DFT results

When α-zinc pyrovanadate (shear strain of +2.25% between the [010] and [100] directions) is calculated with PBEsol, the lowest q = 0 optical phonon frequency ν_opt (minus sign if imaginary) is 72.47 1/cm, the ⟨ε_∞⟩ is 4.478 and the long-wavelength refractive index n_∞ averaged over polarisation directions is 2.116.